Sc$_2$VPO$_8$ in Amm2 | SevenNet-0 (machine-learned potential) | minimum optical phonon frequency ω$_{min}$ at the Γ point (imaginary modes negative) 127.8 cm-1
In$_3$PbBi in P2$_1$/m | GGA-PBEsol | minimum optical phonon frequency ω$_{min}$ at the Γ point (imaginary modes negative) 17.78 cm-1
CuGa$_2$Te$_4$ in P$\bar{4}$2m | GGA-PBEsol | minimum optical phonon frequency ω$_{min}$ at the Γ point (imaginary modes negative) 55.17 cm-1 | reflectance at 589 nm 32.69 % | refractive index at 589 nm 3.411 | extinction coefficient k at 589 nm 0.901 | refractive index at 193 nm 1.460 | extinction coefficient k at 193 nm 2.265
W$_2$CoPt$_4$Cu in P4/mmm | EAM (force field) | minimum optical phonon frequency ω$_{min}$ at the Γ point (imaginary modes negative) 71.47 cm-1
Ni$_2$AgCuSn$_4$ in P$\bar{3}$m1 | SevenNet-l3i5 (machine-learned potential) | minimum optical phonon frequency ω$_{min}$ at the Γ point (imaginary modes negative) 50.79 cm-1
LaFeSi$_3$ in I4mm | MACE-MPA-0 (machine-learned potential) | minimum optical phonon frequency ω$_{min}$ at the Γ point (imaginary modes negative) 141.8 cm-1
Fe$_2$PtPdNi$_2$ in P4/mmm | PET-OMat-S (machine-learned potential) | minimum optical phonon frequency ω$_{min}$ at the Γ point (imaginary modes negative) 73.25 cm-1
TiAgAl in P63/mmc | GGA-PBEsol | minimum optical phonon frequency ω$_{min}$ at the Γ point (imaginary modes negative) 85.03 cm-1
CsAu2PO4 in I-42m | SevenNet-0 (machine-learned potential) | minimum optical phonon frequency ω$_{min}$ at the Γ point (imaginary modes negative) -82.23 cm-1
PdCo$_2$PtIn$_2$ in P3m1 | PET-OMat-S (machine-learned potential) | minimum optical phonon frequency ω$_{min}$ at the Γ point (imaginary modes negative) 69.44 cm-1
beta-BaCu$_2$S$_2$, +3.6% [001]/[100] shear strain | GGA-PBEsol | minimum optical phonon frequency ω$_{min}$ at the Γ point (imaginary modes negative) 71.41 cm-1
Ga4AlAs5 in I-4, +1.5% biaxial strain in the (001) plane, other dimensions held | MACE-MPA-0 (machine-learned potential) | minimum optical phonon frequency ω$_{min}$ at the Γ point (imaginary modes negative) 84.29 cm-1